Li₃AuCl₄ (space group R3m) was studied in r2SCAN (remark: doubtful), where its hole eff. mass (directional harmonic avg.) equals 4.604 m₀. InAlS3 (space group P63/mmc) (-2% biaxial strain in the (10-10) plane) was studied in PBEsol, where its hole eff. mass (directional harmonic avg.) equals 0.626 m₀, its E_strain equals 6.277 meV per atom and its avg. in-plane stress (+ = tension) equals -2.444 GPa. Ni₂Ti₃O₈ (space group C2/m) was studied in r2SCAN, where its hole eff. mass (directional harmonic avg.) equals 1.180 m₀ and its largest local magnetic moment (spin contribution) equals 1.655 Bohr magnetons. Within r2SCAN, CaSnSb₂O₈ (space group C2/m) (using the SrSnSb₂O₈ cell parameters) (remark: doubtful) is found to have a hole eff. mass (directional harmonic avg.) of 2.606 m₀. C₆H₉N₃S₂ (space group P2₁) (biaxially strained by +1.2% in the (001) plane) was studied in rVV10 (remark: doubtful), where its hole eff. mass (directional harmonic avg.) equals 4.289 m₀. GaBN₂ (space group P4̄m2) (uniaxial ε_[110] = +2%, ε⊥ = 0) was studied in vdW-DF2 (remark: doubtful: the result may have an error that comes from the set-up or the analysis), where its hole eff. mass (directional harmonic avg.) equals 0.594 m₀. RbHg₂ScTe₄ (space group I222) was studied in rev-vdW-DF2, where its hole eff. mass (directional harmonic avg.) equals 1.123 m₀. Within LDA, AgMgInTe₃ (space group Cm) (remark: doubtful) is found to have a hole eff. mass (directional harmonic avg.) of 0.160 m₀.